{"compound": "La2AuGe", "space_group": "P4/mmm", "method": "r2SCAN meta-GGA", "density of states within about 0.2 eV of the Fermi level [states/eV per atom]": 0.858, "mean Fermi velocity [10⁵ m/s]": 3.614}
{"compound": "LaIrIn2", "space_group": "Cmcm", "system": "(010)-oriented surface, film 15.3 angstroms in thickness", "method": "r²SCAN+SOC", "density of states within about 0.2 eV of the Fermi level [states/eV per atom]": 0.531}